Relaxed structures from a DFT study of a Ge dangling bond (backed by three Ge) near the interface of HfO2 on Ge(001)

They can include metastable forms and reference structures, such as a clean host or a free molecule. Learned potentials proposed many of the starting structures, and made any amorphous part.

A reaction's end (FGe88H5Hf37O86), relaxed in r2SCAN:
217
Lattice="11.3521 0 0 0 11.3521 0 -0.0988 -0.4446 27.7928" pbc="T T T"
F 7.866 2.653 0.103
Ge 0.249 2.449 0.511
Ge 8.147 5.567 0.49
Ge 5.823 7.987 0.527
Ge 11.141 8.705 0.52
Ge 2.617 0.097 0.584
Ge 8.805 11.161 0.649
Ge 5.041 3.286 0.664
Ge 3.24 5.04 0.722
Ge 9.797 7.018 1.723
Ge 7.061 9.781 1.751
Ge 4.165 1.407 1.927
Ge 1.376 4.108 1.949
Ge 6.905 4.131 1.981
Ge 4.173 6.927 1.983
Ge 1.293 9.936 1.992
Ge 10.003 1.355 2.055
Ge 11.242 5.614 3.201
Ge 5.641 11.256 3.198
Ge 8.441 2.767 3.321
Ge 8.459 8.414 3.279
Ge 2.762 8.456 3.291
Ge 2.735 2.698 3.443
Ge 5.639 5.621 3.46
Ge 11.327 11.284 3.519
Ge 7.048 1.289 4.696
Ge 9.866 4.216 4.722
Ge 1.334 6.997 4.672
Ge 4.225 9.87 4.697
Ge 4.185 4.162 4.787
Ge 7.057 7.063 4.797
Ge 9.845 9.815 4.774
Ge 1.379 1.34 4.914
Ge 5.639 2.723 6.135
Ge 2.754 5.603 6.133
Ge 11.296 8.394 6.14
Ge 8.442 -0.09 6.159
Ge 11.276 2.806 6.204
Ge 8.476 5.63 6.18
Ge 5.625 8.476 6.176
Ge 2.839 11.25 6.215
Ge 4.173 7.025 7.55
Ge 4.259 1.337 7.614
Ge 9.854 1.344 7.581
Ge 1.376 4.217 7.602
Ge 7.048 4.167 7.551
Ge 9.903 7.019 7.617
Ge 1.369 9.808 7.56
Ge 7.052 9.875 7.608
Ge 5.602 5.59 8.944
Ge 5.661 -0.078 9.04
Ge 11.302 -0.103 8.953
Ge 2.818 2.781 8.987
Ge 8.471 2.79 9.001
Ge -0.03 5.612 9.033
Ge 2.761 8.408 9.004
Ge 8.502 8.479 9.015
Ge 1.378 1.323 10.33
Ge 7.039 7.021 10.322
Ge 7.085 1.364 10.427
Ge 4.207 4.216 10.442
Ge 9.937 4.169 10.432
Ge 4.194 9.833 10.381
Ge 1.34 7.039 10.486
Ge 9.932 9.883 10.486
Ge 8.507 5.681 11.732
Ge 2.775 -0.075 11.753
Ge 0.012 2.681 11.817
Ge 5.65 2.768 11.818
Ge 5.605 8.387 11.753
Ge 8.562 0.032 11.876
Ge 2.72 5.58 11.881
Ge -0.017 8.475 11.981
Ge 7.259 4.101 13.105
Ge 7.032 9.918 13.055
Ge 4.137 1.371 13.168
Ge 4.179 6.983 13.235
Ge 1.307 4.143 13.304
Ge 9.875 7.004 13.342
Ge 10.03 1.342 13.422
Ge 1.463 9.943 13.352
Ge 5.886 5.642 14.29
Ge 5.508 -0.155 14.43
Ge 10.788 5.095 14.525
Ge 8.174 8.373 14.522
Ge 9.091 3.297 14.568
Ge 3.189 8.757 14.618
Ge 2.608 2.552 14.688
O 6.749 7.229 14.685
Ge 0.256 0.098 14.931
O 4.392 10.019 15.235
O 1.466 1.36 15.549
H 6.317 0.513 15.557
O 5.865 5.191 16.006
H 11.241 5.336 15.951
O 3.541 2.849 16.116
O 2.613 8.46 16.22
O 7.971 8.827 16.23
O 8.661 3.022 16.265
O 3.038 5.624 16.341
O 10.881 10.805 16.373
O 8.475 5.949 16.636
Hf 6.577 7.123 16.835
O 0.071 7.886 16.971
O 4.954 8.056 17.203
O 4.339 0.566 17.367
Hf 7.478 4.179 17.442
Hf 1.87 6.897 17.407
O 8.122 0.499 17.506
O 5.77 3.022 17.514
Hf 4.003 4.401 17.538
O 2.098 10.659 17.508
Hf 4.042 9.817 17.551
Hf 2.444 1.309 17.736
O 0.293 5.621 17.882
Hf 6.236 1.106 17.99
Hf 0.275 9.691 18.025
O 2.241 3.328 18.134
Hf 9.855 6.691 18.119
Hf 8.186 9.822 18.143
O 6.119 10.296 18.139
O 5.83 5.614 18.347
Hf 9.746 1.535 18.544
O 7.583 7.724 18.509
O 0.502 1.221 18.598
O 9.859 8.606 18.688
O 8.326 5.255 18.924
O 2.833 5.663 18.901
O 1.907 8.32 18.864
O 9.863 10.888 18.942
O 8.033 2.709 18.954
O 10.466 3.476 18.963
Hf 0.917 4.272 19.278
O 3.975 9.908 19.568
O 2.899 1.148 19.796
O 5.761 0.971 19.891
Hf 6.772 6.465 19.898
O 4.285 3.755 19.953
O 0.702 10.233 19.999
O 10.262 6.138 20.116
O 7.717 10.197 20.12
Hf 9.075 4.048 20.429
O 5.931 8.169 20.491
O 10.056 1.413 20.65
Hf 5.744 10.258 20.619
Hf 0.969 0.855 20.68
Hf 2.433 9.118 20.71
O 1.232 2.885 20.841
Hf 4.426 2.072 20.941
Hf 3.395 5.428 20.873
O 1.253 5.435 21.001
Hf 9.492 10.499 21.024
O 7.887 5.508 21.279
O 3.352 7.359 21.321
O 5.374 5.777 21.479
O 9.515 8.612 21.836
O 10.422 4.016 21.949
Hf 10.955 6.73 21.903
O 8.023 3.06 21.982
O 0.891 8.299 22.042
O 4.17 9.579 22.03
O 2.024 10.856 21.984
O 5.401 0.386 22.272
O 10.928 -0.16 22.351
O 8.337 0.237 22.409
Hf 5.146 7.794 22.382
O 3.178 1.781 22.517
Hf 0.984 3.904 22.619
O 3.025 4.433 22.616
O 6.718 9.312 22.636
O 5.31 3.198 22.683
Hf 6.792 4.544 22.677
Hf 9.582 1.908 22.842
Hf 3.626 -0.125 23.31
O 9.504 6.43 23.322
O 6.77 6.822 23.308
O 0.292 2.079 23.397
Hf 0.631 9.816 23.387
O 0.661 5.764 23.49
Hf 8.377 8.208 23.539
Hf 6.776 -0.183 23.804
Hf 3.752 3.16 24.019
O 2.472 9.779 24.222
O 4.599 7.479 24.327
O 10.398 8.94 24.357
O 9.351 3.382 24.455
O 7.138 4.734 24.625
O 4.991 10.45 24.647
O 9.515 0.915 24.689
O 1.788 3.686 24.717
O 8.038 9.859 24.78
O 2.991 1.372 24.925
O 6.935 1.524 24.923
O 0.399 -0.26 25.129
Hf 9.258 5.354 25.055
Hf 0.998 1.665 25.249
O 4.617 4.721 25.25
Hf 6.141 6.429 25.291
Hf 1.369 5.746 25.41
O 8.092 7.08 25.442
Hf 3.639 8.857 25.576
Hf 9.815 10.47 25.561
O 2.158 7.515 25.687
H 3.908 4.894 25.931
Hf 8.458 2.197 25.967
O 10.927 5.73 26.091
O 10.903 2.331 26.666
O 5.21 7.89 26.678
O 8.602 4.338 26.817
O 8.605 0.184 26.892
O 2.597 5.006 26.91
H 5.278 2.476 27.011
H 0.464 7.849 27.072
O 3.245 9.997 27.181
O 1.465 0.936 27.579
O 6.675 6.136 27.606
O 9.942 9.57 27.596

A reaction's end (FGe88H5Hf37O86), relaxed in r2SCAN:
217
Lattice="11.3521 0 0 0 11.3521 0 -0.0988 -0.4446 27.7928" pbc="T T T"
Ge 11.084 8.853 0.399
Ge 0.492 2.459 0.456
Ge 8.21 5.553 0.517
Ge 5.9 7.98 0.488
Ge 2.74 0.015 0.625
Ge 3.383 5.096 0.645
Ge 8.751 0.03 0.669
Ge 5.291 3.334 0.872
Ge 9.873 7.065 1.658
Ge 7.128 9.808 1.725
Ge 4.302 1.358 1.925
Ge 1.553 4.115 1.92
Ge 10.144 1.454 2.015
Ge 4.27 6.957 1.978
Ge 1.332 9.905 1.964
Ge 7.1 4.215 2.197
Ge 0.002 5.631 3.136
Ge 8.542 8.442 3.248
Ge 5.734 11.223 3.231
Ge 2.803 8.437 3.288
Ge 2.886 2.721 3.428
Ge 8.607 2.763 3.416
Ge 0.048 -0.046 3.48
Ge 5.695 5.681 3.532
Ge 7.138 1.275 4.716
Ge 10.006 4.264 4.744
Ge 1.4 6.985 4.679
Ge 4.277 9.863 4.704
Ge 4.276 4.167 4.828
Ge 7.156 7.117 4.817
Ge 9.923 9.837 4.756
Ge 1.481 1.353 4.875
Ge 0.008 8.406 6.131
Ge 2.905 -0.093 6.215
Ge 5.731 2.722 6.154
Ge 0.039 2.816 6.205
Ge 2.817 5.599 6.153
Ge 8.562 5.653 6.186
Ge 5.688 8.491 6.197
Ge 8.521 11.252 6.178
Ge 4.327 1.342 7.624
Ge 9.933 1.355 7.571
Ge 1.452 4.221 7.638
Ge 7.127 4.18 7.557
Ge 4.239 7.024 7.559
Ge 9.969 7.045 7.631
Ge 1.429 9.819 7.559
Ge 7.116 9.883 7.635
Ge 0.002 -0.099 8.958
Ge 2.89 2.781 9.015
Ge 8.537 2.79 8.998
Ge 0.018 5.621 9.046
Ge 5.663 5.588 8.958
Ge 2.815 8.408 8.999
Ge 8.552 8.477 9.047
Ge 5.724 -0.066 9.061
Ge 1.42 1.329 10.337
Ge 7.15 1.379 10.449
Ge 9.971 4.176 10.437
Ge 7.086 7.012 10.357
Ge 4.247 9.828 10.374
Ge 4.276 4.214 10.471
Ge 1.387 7.053 10.492
Ge 9.978 9.898 10.507
Ge 2.81 -0.094 11.73
Ge 0.039 2.697 11.811
Ge 8.531 5.649 11.777
Ge 5.642 8.391 11.77
Ge 8.612 0.042 11.915
Ge 5.714 2.764 11.861
Ge 2.754 5.579 11.88
Ge 0.018 8.481 11.996
Ge 4.156 1.346 13.138
Ge 7.067 9.921 13.082
Ge 7.295 4.091 13.209
Ge 4.193 6.988 13.237
Ge 1.329 4.146 13.293
Ge 9.905 6.997 13.351
Ge 1.496 9.963 13.355
Ge 10.084 1.379 13.452
Ge 5.872 5.652 14.319
Ge 5.504 -0.17 14.436
Ge 8.195 8.35 14.536
Ge 2.672 2.582 14.632
Ge 10.845 5.113 14.553
Ge 3.188 8.748 14.622
Ge 9.159 3.307 14.68
O 6.754 7.236 14.717
Ge 0.334 0.156 14.947
O 4.407 9.989 15.245
H 6.299 0.527 15.555
O 1.577 1.397 15.581
O 3.818 3.154 15.768
O 5.792 5.259 16.043
H -0.053 5.397 15.973
O 2.551 8.503 16.212
O 8.038 8.802 16.248
O 2.954 5.725 16.27
O 8.801 3.016 16.402
O 10.9 10.88 16.364
O 8.427 5.93 16.688
Hf 6.56 7.131 16.874
O -0.058 7.969 17.057
O 4.89 8.011 17.242
O 4.228 0.595 17.324
Hf 4.012 4.457 17.378
Hf 1.807 6.937 17.408
O 8.038 0.559 17.478
O 5.811 3.034 17.462
Hf 7.509 4.19 17.519
Hf 4.008 9.791 17.554
O 2.039 10.61 17.56
Hf 6.126 1.099 17.911
Hf 2.326 1.235 17.859
O 2.244 3.295 17.871
O 0.242 5.681 17.903
O 6.075 10.288 17.967
Hf 0.203 9.757 18.064
Hf 8.121 9.885 18.095
Hf 9.802 6.789 18.205
O 5.859 5.614 18.381
Hf 9.667 1.63 18.511
O 7.6 7.729 18.523
O 0.423 1.242 18.639
O 2.813 5.651 18.786
O 10.464 3.55 18.934
O 1.844 8.334 18.903
O 9.815 8.708 18.928
O 9.788 10.981 18.887
O 8.025 2.763 19.036
O 8.335 5.275 19.006
Hf 0.976 4.234 19.146
O 3.962 9.88 19.582
O 5.708 0.908 19.822
O 2.791 1.073 19.831
O 4.189 3.706 19.784
Hf 6.794 6.449 19.948
O 10.215 6.26 20.127
O 7.659 10.138 20.059
O 0.566 10.254 20.062
Hf 9.137 4.073 20.499
O 5.915 8.143 20.52
O 10.041 1.606 20.669
O 1.209 2.904 20.745
Hf 5.706 10.218 20.662
Hf 0.841 0.886 20.788
Hf 4.394 2.058 20.837
Hf 3.411 5.417 20.756
Hf 2.367 9.099 20.751
O 1.297 5.428 20.88
Hf 9.507 10.194 20.894
O 3.311 7.339 21.289
O 7.844 5.44 21.368
O 5.357 5.765 21.455
O 10.505 4.394 21.949
Hf 10.935 6.647 21.941
O 9.423 8.448 21.891
O 8.125 3.048 22.095
O 0.82 8.326 22.105
O 4.084 9.511 22.065
O 1.921 10.85 22.055
O 8.275 0.043 22.245
O 5.382 0.275 22.231
O 10.774 -0.222 22.284
O 5.361 3.101 22.372
O 3.082 4.349 22.437
Hf 5.098 7.729 22.398
O 3.212 1.735 22.452
Hf 1.045 3.941 22.519
Hf 9.501 1.689 22.741
O 6.672 9.209 22.702
Hf 6.712 4.496 22.754
O 0.26 2.055 23.165
Hf 3.584 -0.153 23.314
O 6.749 6.683 23.387
Hf 0.535 9.839 23.443
O 0.84 5.804 23.468
O 9.578 6.406 23.465
Hf 6.782 -0.224 23.746
Hf 8.347 8.115 23.67
Hf 3.89 3.138 23.883
O 4.569 7.472 24.34
O 10.256 9.039 24.435
O 2.343 9.841 24.356
O 8.791 0.826 24.545
O 9.493 3.208 24.521
O 4.944 4.748 24.513
O 6.386 1.671 24.607
O 1.875 3.655 24.559
O 4.948 10.393 24.629
O 7.358 4.437 24.733
O 2.931 1.26 24.829
O 7.857 9.744 24.92
O 0.06 -0.045 25.022
Hf 1.021 1.76 25.071
Hf 9.372 5.24 25.109
Hf 6.062 6.281 25.286
Hf 1.508 5.718 25.385
O 8.095 6.878 25.495
Hf 7.904 2.447 25.599
Hf 3.662 8.868 25.568
Hf 9.568 10.599 25.573
O 2.173 7.515 25.756
H 4.089 2.482 26.119
O 11.061 5.64 26.098
H 4.059 3.231 26.211
O -0.015 2.523 26.64
O 5.243 7.79 26.643
O 2.807 4.943 26.812
O 8.64 4.139 26.95
H 0.304 8.039 26.876
O 8.428 0.544 26.984
F 6.261 2.558 27.172
O 3.449 9.902 27.288
O 1.565 0.775 27.613
O 9.844 9.772 27.571
O 6.666 6.022 27.651

A reaction's end (FGe88H5Hf37O86), relaxed in r2SCAN:
217
Lattice="11.3521 0 0 0 11.3521 0 -0.0988 -0.4446 27.7928" pbc="T T T"
Ge 11.088 8.851 0.419
Ge 0.395 2.508 0.475
Ge 8.191 5.549 0.524
Ge 5.886 7.985 0.487
Ge 8.765 0.042 0.647
Ge 2.701 0.086 0.58
Ge 5.122 3.339 0.675
Ge 3.316 5.084 0.7
Ge 9.845 7.075 1.661
Ge 7.096 9.845 1.685
Ge 4.24 1.429 1.895
Ge 10.106 1.451 2.05
Ge 1.479 4.138 1.962
Ge 4.231 6.963 1.969
Ge 1.312 9.959 1.95
Ge 6.958 4.156 2.058
Ge 11.297 5.651 3.157
Ge 8.492 8.462 3.225
Ge 5.682 11.268 3.178
Ge 2.781 8.473 3.264
Ge 2.806 2.704 3.437
Ge 8.515 2.79 3.358
Ge 0.014 -0.047 3.499
Ge 5.659 5.652 3.479
Ge 7.091 1.289 4.689
Ge 9.925 4.27 4.718
Ge 1.372 7.013 4.661
Ge 4.247 9.893 4.676
Ge 4.227 4.167 4.799
Ge 7.108 7.102 4.774
Ge 9.879 9.834 4.751
Ge 1.426 1.355 4.897
Ge 5.687 2.729 6.135
Ge 2.785 5.612 6.129
Ge 11.327 8.412 6.125
Ge 2.87 -0.09 6.21
Ge 8.478 -0.087 6.155
Ge 11.319 2.825 6.188
Ge 8.512 5.662 6.172
Ge 5.649 8.493 6.154
Ge 7.087 4.182 7.545
Ge 4.206 7.037 7.541
Ge 4.293 1.345 7.61
Ge 9.889 1.359 7.567
Ge 1.41 4.225 7.602
Ge 9.936 7.041 7.614
Ge 1.397 9.82 7.556
Ge 7.078 9.88 7.601
Ge 5.629 5.595 8.94
Ge -0.027 -0.094 8.95
Ge 5.688 -0.074 9.035
Ge 2.849 2.784 8.988
Ge 8.502 2.796 8.996
Ge -0.007 5.618 9.026
Ge 2.787 8.412 8.999
Ge 8.521 8.483 9.017
Ge 1.401 1.328 10.331
Ge 7.062 7.018 10.33
Ge 7.11 1.367 10.423
Ge 4.236 4.217 10.445
Ge 9.96 4.175 10.43
Ge 4.221 9.834 10.378
Ge 1.361 7.04 10.48
Ge 9.947 9.891 10.486
Ge 2.795 -0.081 11.747
Ge 8.523 5.669 11.746
Ge 0.029 2.686 11.816
Ge 5.677 2.765 11.826
Ge 5.622 8.383 11.758
Ge 8.573 0.031 11.884
Ge 2.735 5.576 11.878
Ge -0.007 8.469 11.973
Ge 7.282 4.09 13.137
Ge 7.046 9.908 13.069
Ge 4.154 1.365 13.165
Ge 4.189 6.975 13.236
Ge 1.32 4.144 13.309
Ge 9.889 6.998 13.349
Ge 1.478 9.93 13.336
Ge 10.044 1.347 13.419
Ge 5.888 5.631 14.3
Ge 5.498 -0.181 14.434
Ge 10.809 5.097 14.546
Ge 8.181 8.355 14.54
Ge 9.119 3.288 14.612
Ge 3.174 8.729 14.626
Ge 2.618 2.543 14.68
O 6.758 7.212 14.703
Ge 0.263 0.081 14.902
O 4.374 9.995 15.233
O 1.478 1.339 15.527
H 6.306 0.479 15.567
O 5.834 5.183 16.015
H 11.257 5.357 15.971
O 3.532 2.842 16.12
O 2.568 8.449 16.226
O 8.708 2.994 16.317
O 7.984 8.796 16.253
O 10.877 10.786 16.331
O 2.984 5.624 16.354
O 8.447 5.913 16.672
Hf 6.561 7.096 16.855
O -0.016 7.9 17.021
O 4.939 8.049 17.188
O 4.307 0.525 17.33
Hf 1.81 6.891 17.427
O 8.06 0.479 17.48
O 5.763 3.011 17.5
Hf 7.477 4.16 17.466
Hf 3.967 4.395 17.543
O 2.06 10.637 17.535
Hf 3.996 9.793 17.553
Hf 2.408 1.302 17.711
O 0.237 5.633 17.924
Hf 6.189 1.088 17.956
Hf 0.228 9.7 18.035
O 2.184 3.322 18.107
Hf 8.15 9.802 18.149
Hf 9.805 6.704 18.199
O 6.086 10.26 18.198
O 5.813 5.606 18.362
Hf 9.713 1.535 18.496
O 7.587 7.686 18.523
O 0.482 1.196 18.568
O 9.842 10.88 18.826
O 2.789 5.667 18.891
O 1.849 8.317 18.891
O 9.839 8.603 18.858
O 8.012 2.686 18.974
O 10.435 3.46 18.965
O 8.299 5.229 18.97
Hf 0.88 4.256 19.29
O 3.934 9.87 19.567
O 2.872 1.115 19.747
O 5.736 0.956 19.855
O 4.239 3.747 19.87
Hf 6.762 6.416 19.933
O 0.562 10.202 20.058
O 7.738 10.161 20.126
O 10.214 6.113 20.179
Hf 9.041 3.994 20.468
O 5.958 8.146 20.517
O 10.058 1.356 20.592
Hf 5.729 10.225 20.559
Hf 0.986 0.845 20.651
Hf 2.407 9.085 20.748
O 1.24 2.863 20.823
Hf 3.387 5.42 20.847
Hf 4.42 2.074 20.895
Hf 9.581 10.364 20.94
O 1.232 5.433 21.008
O 7.832 5.408 21.335
O 3.337 7.346 21.332
O 5.352 5.764 21.477
O 10.441 3.892 21.911
Hf 10.97 6.736 21.932
O 9.539 8.554 21.904
O 4.181 9.538 22.028
O 2.02 10.829 21.972
O 8.049 2.986 22.072
O 0.894 8.31 22.127
O 5.443 0.309 22.219
O 8.366 0.113 22.337
O 10.903 -0.145 22.352
Hf 5.157 7.744 22.405
O 3.211 1.737 22.474
O 5.346 3.114 22.521
O 3.035 4.377 22.532
Hf 1.006 3.88 22.626
Hf 9.679 1.818 22.723
O 6.757 9.194 22.742
Hf 6.764 4.483 22.775
Hf 3.655 -0.135 23.285
O 0.357 2.038 23.392
O 9.532 6.415 23.355
O 6.766 6.673 23.382
Hf 0.603 9.866 23.443
O 0.634 5.711 23.516
Hf 6.833 -0.233 23.713
Hf 8.392 8.179 23.655
Hf 3.848 3.196 23.979
O 4.595 7.47 24.326
O 2.437 9.872 24.29
O 9.567 3.384 24.436
O 10.344 9.042 24.433
O 9.249 0.954 24.573
O 5.003 10.399 24.601
O 1.867 3.687 24.672
O 7.383 4.494 24.732
O 4.881 4.717 24.783
O 3.118 1.391 24.921
O 7.985 9.863 24.903
O 6.679 1.472 24.966
O 0.29 -0.14 25.122
Hf 9.376 5.362 25.067
Hf 1.142 1.718 25.244
Hf 6.072 6.293 25.297
Hf 1.447 5.73 25.439
O 8.126 6.974 25.468
O 2.172 7.528 25.649
Hf 3.676 8.873 25.551
Hf 9.729 10.626 25.582
Hf 8.296 2.425 25.663
O 10.997 5.738 26.161
H 6.063 0.625 26.304
O 11.168 2.479 26.635
O 5.228 7.81 26.643
O 2.593 4.98 26.925
H 0.32 8.048 26.901
O 8.646 0.636 26.985
H 5.474 2.682 27.018
O 8.639 4.109 26.964
F 5.884 0.208 27.156
O 3.296 9.919 27.22
O 1.56 0.912 27.567
O 6.695 6.063 27.609
O 9.864 9.775 27.579

A reaction's end (FGe88H5Hf37O86), relaxed in r2SCAN:
217
Lattice="11.3521 0 0 0 11.3521 0 -0.0988 -0.4446 27.7928" pbc="T T T"
Ge 11.02 8.856 0.378
Ge 0.338 2.454 0.465
Ge 8.185 5.538 0.504
Ge 5.891 7.965 0.487
Ge 2.634 0.038 0.584
Ge 8.464 0.238 0.663
Ge 3.191 5.126 0.738
F 6.999 1.366 0.895
Ge 5 3.335 1.057
Ge 9.837 7.056 1.66
Ge 7.112 9.778 1.708
Ge 1.262 9.893 1.945
Ge 4.157 1.296 2.01
Ge 10.056 1.392 2.034
Ge 1.394 4.088 1.973
Ge 4.215 6.975 1.961
Ge 7.016 4.155 2.109
Ge 11.259 5.63 3.176
Ge 8.485 8.411 3.242
Ge 5.684 11.181 3.221
Ge 2.759 8.457 3.277
Ge 8.538 2.756 3.396
Ge 2.745 2.698 3.478
Ge 5.622 5.643 3.484
Ge 11.338 11.274 3.479
Ge 7.075 1.264 4.695
Ge 1.351 6.99 4.667
Ge 4.226 9.854 4.713
Ge 4.202 4.153 4.818
Ge 9.909 4.254 4.756
Ge 7.091 7.079 4.795
Ge 9.861 9.81 4.755
Ge 1.375 1.311 4.917
Ge 5.671 2.706 6.139
Ge 2.764 5.6 6.147
Ge 11.311 8.394 6.131
Ge 11.302 2.805 6.216
Ge 8.489 5.641 6.197
Ge 5.63 8.46 6.184
Ge 2.846 11.238 6.225
Ge 8.463 11.245 6.163
Ge 4.273 1.33 7.616
Ge 9.869 1.335 7.583
Ge 1.398 4.207 7.62
Ge 7.065 4.16 7.558
Ge 4.188 7.012 7.565
Ge 9.92 7.029 7.626
Ge 1.377 9.799 7.57
Ge 7.067 9.861 7.612
Ge 5.676 -0.087 9.04
Ge 11.312 -0.11 8.963
Ge 2.84 2.772 9.002
Ge 8.486 2.78 9.007
Ge -0.021 5.606 9.036
Ge 5.614 5.575 8.957
Ge 2.772 8.399 9.012
Ge 8.512 8.473 9.031
Ge 1.39 1.316 10.338
Ge 7.052 7.006 10.337
Ge 7.097 1.355 10.433
Ge 9.947 4.163 10.438
Ge 4.209 9.824 10.384
Ge 4.225 4.204 10.461
Ge 1.349 7.03 10.491
Ge 9.938 9.879 10.499
Ge 2.788 -0.087 11.754
Ge 0.022 2.679 11.821
Ge 5.67 2.756 11.836
Ge 8.515 5.662 11.752
Ge 5.614 8.376 11.762
Ge 8.568 0.025 11.89
Ge 2.727 5.57 11.887
Ge -0.012 8.463 11.986
Ge 7.272 4.087 13.142
Ge 7.04 9.904 13.068
Ge 4.146 1.359 13.17
Ge 4.182 6.972 13.241
Ge 1.313 4.139 13.312
Ge 1.473 9.93 13.347
Ge 10.04 1.342 13.425
Ge 9.883 6.992 13.354
Ge 5.883 5.633 14.304
Ge 5.502 -0.177 14.434
Ge 10.804 5.092 14.548
Ge 8.179 8.355 14.538
Ge 9.115 3.287 14.607
Ge 3.181 8.737 14.626
Ge 2.62 2.547 14.683
O 6.752 7.217 14.7
Ge 0.267 0.092 14.915
O 4.383 9.998 15.234
O 1.481 1.35 15.535
H 6.317 0.485 15.56
O 5.834 5.19 16.018
H 11.254 5.345 15.975
O 3.559 2.861 16.1
O 2.579 8.46 16.225
O 7.989 8.806 16.246
O 8.711 2.999 16.313
O 2.998 5.637 16.343
O 10.879 10.805 16.346
O 8.455 5.924 16.657
Hf 6.568 7.106 16.855
O 0.003 7.915 17.016
O 4.945 8.055 17.193
O 4.321 0.537 17.334
Hf 1.828 6.903 17.421
O 8.078 0.49 17.482
O 5.777 3.019 17.501
Hf 7.489 4.169 17.464
Hf 3.984 4.406 17.529
O 2.075 10.646 17.529
Hf 4.011 9.803 17.557
Hf 2.421 1.307 17.733
O 0.255 5.642 17.903
Hf 6.204 1.096 17.959
Hf 0.245 9.715 18.041
O 2.203 3.333 18.093
Hf 8.165 9.817 18.148
Hf 9.823 6.72 18.178
O 6.101 10.272 18.187
O 5.83 5.615 18.36
Hf 9.734 1.546 18.5
O 7.6 7.702 18.515
O 0.497 1.204 18.577
O 9.852 8.618 18.841
O 9.854 10.895 18.847
O 2.807 5.675 18.881
O 1.871 8.329 18.887
O 8.034 2.701 18.968
O 10.459 3.472 18.951
O 8.317 5.247 18.955
Hf 0.903 4.273 19.277
O 3.952 9.889 19.571
O 2.886 1.125 19.759
O 5.754 0.966 19.859
O 4.252 3.754 19.872
Hf 6.78 6.436 19.927
O 0.598 10.222 20.052
O 7.746 10.176 20.125
O 10.24 6.136 20.151
Hf 9.073 4.025 20.45
O 5.967 8.161 20.508
O 10.088 1.381 20.603
Hf 5.743 10.24 20.572
Hf 0.993 0.861 20.679
Hf 2.422 9.1 20.745
O 1.261 2.886 20.81
Hf 3.408 5.433 20.839
Hf 4.436 2.084 20.904
O 1.256 5.452 20.995
Hf 9.583 10.374 20.95
O 7.866 5.444 21.322
O 3.358 7.359 21.319
O 5.375 5.774 21.465
O 10.464 3.971 21.898
Hf 10.976 6.74 21.921
O 9.54 8.558 21.891
O 8.074 3.012 22.029
O 4.193 9.553 22.033
O 2.032 10.84 21.986
O 0.903 8.312 22.103
O 5.445 0.327 22.226
O 10.916 -0.16 22.345
O 8.378 0.137 22.347
Hf 5.172 7.759 22.397
O 3.222 1.749 22.477
O 5.349 3.148 22.529
O 3.048 4.411 22.54
Hf 1.015 3.906 22.607
Hf 9.674 1.819 22.719
Hf 6.801 4.491 22.747
O 6.764 9.213 22.729
Hf 3.666 -0.126 23.294
O 0.378 2.035 23.332
O 9.542 6.427 23.354
O 6.77 6.699 23.367
Hf 0.619 9.856 23.438
O 0.668 5.749 23.51
Hf 8.397 8.196 23.648
Hf 6.831 -0.209 23.736
Hf 3.843 3.22 23.978
O 4.597 7.477 24.322
O 2.468 9.83 24.273
O 9.575 3.407 24.401
O 10.372 9.013 24.421
O 9.413 0.947 24.579
O 5.021 10.436 24.628
O 1.843 3.694 24.654
O 7.376 4.571 24.697
O 6.826 1.579 24.786
O 3.097 1.405 24.921
O 4.849 4.704 24.879
O 8.019 9.884 24.884
O 0.355 -0.179 25.128
Hf 9.359 5.375 25.053
Hf 1.113 1.714 25.202
Hf 6.08 6.295 25.281
Hf 1.442 5.726 25.43
O 8.127 7 25.471
Hf 3.686 8.863 25.56
Hf 9.781 10.576 25.619
Hf 8.396 2.36 25.654
O 2.207 7.505 25.724
O 10.996 5.719 26.15
O 11.128 2.433 26.622
O 5.252 7.822 26.645
H 5.464 2.11 26.74
H 5.301 2.86 26.752
O 8.672 0.592 26.898
O 8.616 4.096 26.949
O 2.565 4.888 26.919
H 0.336 7.974 26.933
O 3.365 9.97 27.226
O 1.544 0.898 27.589
O 6.675 6.032 27.609
O 9.858 9.757 27.57
